H-covered Si0.5Ge0.5(100) surface (2×1, 1 H on each dimer atom), etch step (*GeH)(*Si)2SiH + H2O2(g) → (*Si)2SiH(OH) + *GeH(OH) (H2O2 breaking the Si-Ge dimer bond), Si site, nearest neighbors before the step: H 1.49 Å, Si 2.35 Å, Si 2.36 Å, Ge 2.46 Å, bond broken: 2.46 Å, cell area: 1.22 nm² by r2SCAN+rVV10 (remark: its k-points omit Γ, so the gap may be too wide; one random arrangement of the alloy) -> highest occupied level of the slab relative to the vacuum level before reaction -5.06 eV, lowest unoccupied orbital energy of the initial slab on the absolute vacuum scale -3.38 eV, slab HOMO energy vs. vacuum after reaction, with any gas-phase product removed -5.06 eV, bottom of the slab's unoccupied states relative to vacuum at the end of the step, with any evolved gas removed -3.35 eV
H/Si(001)-(2×1) surface subjected to +1.5% in-plane biaxial strain, neutral Sb atom on Si's site, slab area 2.44 nm² per cell by r2SCAN+rVV10 (remark: its k-points omit Γ, so the gap may be too wide) -> highest occupied level of the slab (with Sb in the top atomic layer, without that site's H, relative to vacuum) -5.03 eV, lowest unoccupied level of the slab (with Sb in the top atomic layer, without that site's H, relative to vacuum) -3.77 eV
AlN(10-10) with each surface Al terminated by one F and each surface N by one H, etch step *NH + HI(g) → I (on 1 Al) + *NH-H (HI splitting its H-I bond), supercell cross-section 0.93 nm² by r2SCAN+rVV10 -> highest occupied level of the slab relative to the vacuum level before reaction -8.55 eV, lowest unoccupied orbital energy of the initial slab on the absolute vacuum scale -3.28 eV, difference in outward supercell dipole between the transition state and the starting surface (TS minus surface) -0.14 e Å
hydroxylated monoclinic ZrO2(001), with 7.5 bridging OH per nm², reaction O-H* + O-Zr(C5H5)(NMe2)2* → (O)2Zr(C5H5)(NMe2)* + HNMe2 (later ligand exchange; following O-H* + ZrCp(NMe2)3 → O-Zr(C5H5)(NMe2)2* + HNMe2; the grafted Zr is bonded to two O and one OH of the surface), 1.07 nm² cell by r2SCAN+rVV10 -> highest occupied level of the slab relative to the vacuum level before the reaction -5.28 eV, position of the initial slab's lowest empty electronic state relative to E_vac -2.23 eV, slab HOMO energy vs. vacuum after reaction (any gas-phase product removed) -5.36 eV, position of the reacted slab's lowest empty electronic state relative to E_vac after release of any product gas -2.21 eV